Simulation summary

Task: estimate the r2SCAN+rVV10 result for C32H22Cd2N6O14 in P-1, no. 2.
Answer: mean Cd Bader volume 14.3 Å^3, mean C Bader volume 9.1 Å^3, mean O Bader volume 16.7 Å^3, mean N Bader volume 10.8 Å^3 and mean H Bader volume 5.9 Å^3

Task: estimate the r2SCAN result for P4Ta in C2/c, no. 15.
Answer: mean Ta Bader volume 14.3 Å^3 and mean P Bader volume 18.0 Å^3

Q: What does r2SCAN give for Ca4Pd in Ibam, no. 72?
A: The mean Ca Bader volume is 28.0 Å^3 and the mean Pd Bader volume is 57.0 Å^3.

Q: What does r2SCAN+rVV10 give for K4LaTe8Y3 in R-3m, no. 166?
A: The mean K Bader volume is 22.3 Å^3, the mean La Bader volume is 23.2 Å^3, the mean Y Bader volume is 16.8 Å^3 and the mean Te Bader volume is 51.3 Å^3.

Q: What does r2SCAN+U give for Cs2F6KNi in I4/mmm, no. 139?
A: The mean Cs Bader volume is 32.8 Å^3, the mean K Bader volume is 17.9 Å^3, the mean Ni Bader volume is 7.0 Å^3 and the mean F Bader volume is 14.5 Å^3.

Q: What does r2SCAN give for neodymium disulfide in P4/nmm, no. 129?
A: The mean Nd Bader volume is 17.7 Å^3 and the mean S Bader volume is 23.6 Å^3.

Task: estimate the r2SCAN result for Cr2MnB2 in P4/mbm.
Answer: mean Cr Bader volume 8.9 Å^3, mean Mn Bader volume 9.8 Å^3 and mean B Bader volume 8.7 Å^3

Q: What does r2SCAN give for Ba2ScAlO5 in Cm?
A: The mean Ba Bader volume is 24.9 Å^3, the mean Sc Bader volume is 8.9 Å^3, the mean Al Bader volume is 3.5 Å^3 and the mean O Bader volume is 15.4 Å^3.

Task: estimate the r2SCAN result for Ga3Hf4N3Zr2 in C2/c, no. 15.
Answer: mean Hf Bader volume 13.8 Å^3, mean Zr Bader volume 14.2 Å^3, mean Ga Bader volume 22.5 Å^3 and mean N Bader volume 12.0 Å^3

Q: What does r2SCAN give for Au5CuMg4 in P4/mmm, no. 123?
A: The mean Mg Bader volume is 5.6 Å^3, the mean Cu Bader volume is 11.8 Å^3 and the mean Au Bader volume is 26.8 Å^3.

Task: estimate the r2SCAN result for α-potassium gadolinium double tungstate.
Answer: mean K Bader volume 18.8 Å^3, mean Gd Bader volume 14.1 Å^3, mean W Bader volume 9.2 Å^3 and mean O Bader volume 13.7 Å^3

Task: estimate the r2SCAN+rVV10 result for C10H12N2O6S2 in P2_1/c, no. 14.
Answer: mean C Bader volume 10.4 Å^3, mean H Bader volume 3.9 Å^3, mean O Bader volume 16.9 Å^3, mean N Bader volume 12.6 Å^3 and mean S Bader volume 5.1 Å^3

Q: What does r2SCAN give for Rh5UZn2 in I4/mmm, no. 139?
A: The mean U Bader volume is 16.4 Å^3, the mean Rh Bader volume is 15.7 Å^3 and the mean Zn Bader volume is 10.8 Å^3.

Q: What does r2SCAN give for Y3RhSi2 in Pnma?
A: The mean Y Bader volume is 17.1 Å^3, the mean Rh Bader volume is 24.5 Å^3 and the mean Si Bader volume is 30.0 Å^3.

Q: What does r2SCAN give for H6Rb2Zr in Ama2, no. 40?
A: The mean Rb Bader volume is 26.0 Å^3, the mean Zr Bader volume is 13.5 Å^3 and the mean H Bader volume is 11.0 Å^3.

Task: estimate the r2SCAN+U result for CsLiUCl5 in C2/c.
Answer: mean Cs Bader volume 39.6 Å^3, mean Li Bader volume 3.9 Å^3, mean U Bader volume 21.8 Å^3 and mean Cl Bader volume 37.8 Å^3

Task: estimate the r2SCAN+U result for AgCl6CrMn in P-31c, no. 163.
Answer: mean Ag Bader volume 19.8 Å^3, mean Mn Bader volume 11.3 Å^3, mean Cr Bader volume 9.2 Å^3 and mean Cl Bader volume 27.2 Å^3

Task: estimate the r2SCAN result for Sc6SiSn2 in P-62m, no. 189.
Answer: mean Sc Bader volume 14.2 Å^3, mean Sn Bader volume 41.3 Å^3 and mean Si Bader volume 36.0 Å^3

Task: estimate the r2SCAN result for Na6Au2O in Fm-3m.
Answer: mean Na Bader volume 10.8 Å^3, mean Au Bader volume 52.5 Å^3 and mean O Bader volume 20.2 Å^3

Task: estimate the r2SCAN result for Ir2MgSc in P4/mmm, no. 123.
Answer: mean Sc Bader volume 9.2 Å^3, mean Mg Bader volume 4.9 Å^3 and mean Ir Bader volume 24.2 Å^3

Q: What does r2SCAN+rVV10 give for Ag8GeTe6 in Pmn2_1, no. 31?
A: The mean Ag Bader volume is 21.7 Å^3, the mean Ge Bader volume is 18.6 Å^3 and the mean Te Bader volume is 32.8 Å^3.

Task: estimate the r2SCAN result for In3PtZr12 in P4/mmm, no. 123.
Answer: mean Zr Bader volume 19.4 Å^3, mean Pt Bader volume 30.1 Å^3 and mean In Bader volume 28.4 Å^3

Task: estimate the r2SCAN result for Al2H3O7P in C2/m, no. 12.
Answer: mean Al Bader volume 3.3 Å^3, mean H Bader volume 1.7 Å^3, mean P Bader volume 2.7 Å^3 and mean O Bader volume 15.6 Å^3

Task: estimate the r2SCAN result for SScSeY in R3m, no. 160.
Answer: mean Y Bader volume 15.1 Å^3, mean Sc Bader volume 12.5 Å^3, mean Se Bader volume 30.0 Å^3 and mean S Bader volume 26.1 Å^3

Task: estimate the r2SCAN result for LaO4Pd3 in Pm-3n, no. 223.
Answer: mean La Bader volume 16.8 Å^3, mean Pd Bader volume 15.3 Å^3 and mean O Bader volume 10.2 Å^3

Task: estimate the r2SCAN+rVV10 result for Cl4Cs3F3Pb2 in Imm2, no. 44.
Answer: mean Cs Bader volume 38.9 Å^3, mean Pb Bader volume 23.4 Å^3, mean Cl Bader volume 36.0 Å^3 and mean F Bader volume 18.3 Å^3

Task: estimate the r2SCAN result for Hg2K6O in Fm-3m, no. 225.
Answer: mean K Bader volume 29.2 Å^3, mean Hg Bader volume 73.6 Å^3 and mean O Bader volume 20.9 Å^3

Q: What does r2SCAN+U give for Ba2CoO4 in Pnma, no. 62?
A: The mean Ba Bader volume is 23.6 Å^3, the mean Co Bader volume is 8.7 Å^3 and the mean O Bader volume is 15.4 Å^3.

Task: estimate the r2SCAN+rVV10 result for Ta7Te12 in C2/m.
Answer: mean Ta Bader volume 16.4 Å^3 and mean Te Bader volume 31.7 Å^3

Q: What does r2SCAN+rVV10 give for C12H12CuN4O4 in C2/c?
A: The mean Cu Bader volume is 9.6 Å^3, the mean C Bader volume is 9.4 Å^3, the mean O Bader volume is 14.9 Å^3, the mean N Bader volume is 14.6 Å^3 and the mean H Bader volume is 5.2 Å^3.

Task: estimate the r2SCAN result for DyNa3S6Y2 in C2/m, no. 12.
Answer: mean Na Bader volume 9.3 Å^3, mean Dy Bader volume 15.5 Å^3, mean Y Bader volume 14.3 Å^3 and mean S Bader volume 33.2 Å^3

Q: What does r2SCAN give for Nb2RuZn3 in P6_3/mmc, no. 194?
A: The mean Nb Bader volume is 15.9 Å^3, the mean Ru Bader volume is 18.4 Å^3 and the mean Zn Bader volume is 13.1 Å^3.